Calculated properties

slab model of the monoclinic ZrO2 (-111) surface (P21/c, free-standing, 6 cation layers), bare, doped with 1 N for O and 1 F for O per 44 Å² cell, dopants in the outermost cation layer | PBEsol on r²SCAN+rVV10 geometries (remark: the same calculation in r2SCAN+rVV10 missed its lab check) | dopant segregation energy with respect to the film centre (negative if favourable): -0.674 eV per N
slab model of the monoclinic HfO2 (001) surface (P21/c, free-standing, 6 cation layers), 2×1 cell, bare, doped with 1 N for O and 1 F for O per 53 Å² cell, dopants in the outermost cation layer | r²SCAN+rVV10 (remark: this method missed its lab check) | dopant segregation energy with respect to the film centre (negative if favourable): -0.921 eV per N